Simulation summary

formula; symmetry; system; functional; remark; result; observed
YRh2Sn; P63/mmc; -; hybrid DFT (HSE06); -; mean density of states in a window of roughly ±0.2 eV centred on E_F 0.508 states/eV per atom; -
La2Ir; P-3m1; (10-10) surface, 7.3 Å film; vdW-DF; -; mean density of states in a window of roughly ±0.2 eV centred on E_F 1.164 states/eV per atom; -
WRu2Ga; P4/mmm; (110) surface, 8.4 Å film; TM; -; mean density of states in a window of roughly ±0.2 eV centred on E_F 0.738 states/eV per atom; -
NbNiSi2; #129; (100) facet, d_slab = 7.1 Å; TM; -; "mean density of states in a window of roughly ±0.2 eV centred on E_F 0.770 states/eV per atom; max. atomic spin moment m_s 0.002 μ_B"; -
VNbO4; C2/m; (001) surface, 6.2 Å film; PBEsol+SOC; -; "mean density of states in a window of roughly ±0.2 eV centred on E_F 0.502 states/eV per atom; max. atomic spin moment m_s 1.787 μ_B; max. abs. orbital moment on a single atom 0.076 μ_B"; -
YPd2Si; P63/mmc; (10-10) surface, 14.7 Å film; hybrid DFT (HSE06); -; mean density of states in a window of roughly ±0.2 eV centred on E_F 0.350 states/eV per atom; -
Fe3Ni2; #53; -; r2SCAN+rVV10; -; "mean density of states in a window of roughly ±0.2 eV centred on E_F 0.649 states/eV per atom; DOS spin polarization near E_F -57.97 %; max. atomic spin moment m_s 2.935 μ_B"; Fe0.6Ni0.4 (alloy, Fm-3m): ordered moment 2.44 μB (polycrystal, for Fe, 298 K, disordered, neutron scattering)
Mg4PdAu2; #166; (0001) facet, d_slab = 14.6 Å; DFT-LDA; -; mean density of states in a window of roughly ±0.2 eV centred on E_F 0.371 states/eV per atom; -
Y3CuGa2Al3; #189; (10-10) facet, d_slab = 17.9 Å; HSEsol; -; mean density of states in a window of roughly ±0.2 eV centred on E_F 0.320 states/eV per atom; -
SrPtAs; P-6m2; (11-20) surface, 4.3 Å film; DFT (r2SCAN); doubtful; mean density of states in a window of roughly ±0.2 eV centred on E_F 0.735 states/eV per atom; -
LaYSeS; #160; (11-20) facet, d_slab = 4.0 Å; r2SCAN+SOC; -; mean density of states in a window of roughly ±0.2 eV centred on E_F 0.905 states/eV per atom; -
PtNiS4; #10; -; HSE06+D3(BJ); -; mean density of states in a window of roughly ±0.2 eV centred on E_F 0.115 states/eV per atom; -